| Crystal | Symmetry | System | Functional | Remark | Defect–dislocation interaction energy, attraction counted as positive, Fermi energy 0.69 eV above the valence band edge [eV] | Defect–dislocation interaction energy, attraction counted as positive, Fermi energy 1.38 eV above the valence band edge [eV] |
|---|---|---|---|---|---|---|
| SiC | P63mc | interstitial Na at the threading edge (a-type) dislocation, 4H polytype, Burgers vector 1/3⟨11-20⟩, line along [0001], glide plane (1-100), lowest core structure found, one defect per 10.1 Å of line | DFT-r2SCAN | this method missed its lab check in Si; the clean core has a lower form, which was corrected for; may not be converged with the cell's size; a better reconstructed core would probably bind less | 5.35 | 6.20 |